First-principles data

Formula; Symmetry; System; Functional; Result
tetragonal ScPt6Ag; P4/mmm, tetragonal; -; r2SCAN-L; density of electronic states g(E) within roughly 0.2 eV on either side of the Fermi level 0.982 states/eV per atom
monoclinic W2VS3Se3; Cm, monoclinic; (100) plane strained biaxially by +1.5%; r2SCAN+D3(BJ); "density of electronic states g(E) within roughly 0.2 eV on either side of the Fermi level 0.363 states/eV per atom; energy difference ΔE with respect to the unstrained lattice 3.191 meV per atom; mean in-plane stress σ_∥ (positive = tensile) 1.856 GPa"
tetragonal PtAlIn; P4/nmm, tetragonal; uniaxial strain ε = +1.5% along [100]; r2SCAN-L; "density of electronic states g(E) within roughly 0.2 eV on either side of the Fermi level 0.392 states/eV per atom; energy difference ΔE with respect to the unstrained lattice 1.109 meV per atom; applied uniaxial stress (σ > 0 for tension) 1.396 GPa"
orthorhombic NbW; Cmmm, orthorhombic; -; r2SCAN meta-GGA; "density of electronic states g(E) within roughly 0.2 eV on either side of the Fermi level 0.668 states/eV per atom; ⟨v_F⟩ 7.091 10⁵ m/s"
TiNb2Ru4Al; R-3m; +2% biaxial strain in the (0001) plane, other dimensions held; DFT (PBEsol); "density of electronic states g(E) within roughly 0.2 eV on either side of the Fermi level 0.506 states/eV per atom; energy difference ΔE with respect to the unstrained lattice 19.68 meV per atom; mean in-plane stress σ_∥ (positive = tensile) 10.15 GPa"
tetragonal Mg5Sc3; I4/mmm, tetragonal; -; BLYP; density of electronic states g(E) within roughly 0.2 eV on either side of the Fermi level 0.955 states/eV per atom
PbGe3; I-42d; on the lattice of SnGe3; TM; density of electronic states g(E) within roughly 0.2 eV on either side of the Fermi level 0.051 states/eV per atom
rhombohedral TaMoCN; R-3m, rhombohedral; -; r2SCAN meta-GGA; density of electronic states g(E) within roughly 0.2 eV on either side of the Fermi level 0.364 states/eV per atom